Computed values

r2SCAN predicts that Cd5S4Se (R3m, no. 160) (-0.5% (0001) biaxial strain) has an ε⊥ (normal to the (0001) plane) of 0.462 %.